Calculated properties

DFT-r2SCAN predicts that In5AgTe8 [P-42m, no. 111] has an optical dielectric constant calculated with r2SCAN of 9.06.
DFT-r2SCAN predicts that NbGaSr2O6 [I4/m, no. 87] has an optical dielectric constant calculated with r2SCAN of 4.39.
DFT-r2SCAN predicts that CuZn2AlTe4 [I-42m] has an optical dielectric constant calculated with r2SCAN of 8.23.
DFT-r2SCAN predicts that In2SrP2 [P6_3/mmc, no. 194] has an optical dielectric constant calculated with r2SCAN of 10.02.
DFT-r2SCAN predicts that InAgSiS4 [I-4, no. 82] has an optical dielectric constant calculated with r2SCAN of 5.49.
DFT-r2SCAN predicts that ordered BeTe0.6Se0.4 [I-4m2, no. 119] has an optical dielectric constant calculated with r2SCAN of 6.42.
DFT-r2SCAN predicts that B-Nb2O5 [C2/c, no. 15] has an optical dielectric constant calculated with r2SCAN of 5.64.
DFT-r2SCAN gives aeschynite-type Ta2CaO6 an optical dielectric constant calculated with r2SCAN of 4.54.
DFT-r2SCAN predicts that In2Cd3S6 [R3, no. 146] has an optical dielectric constant calculated with r2SCAN of 5.35.
DFT-r2SCAN gives Mg2CdTe3 [Cc] an optical dielectric constant calculated with r2SCAN of 5.64.
DFT-r2SCAN predicts that PbAs2O6 [P-31m, no. 162] has an optical dielectric constant calculated with r2SCAN of 4.13.
DFT-r2SCAN gives chalcopyrite InCuTe2 an optical dielectric constant calculated with r2SCAN of 11.99. As measured, InCuTe2 (I-42d) has an electronic permittivity of 9.2 (chalcopyrite).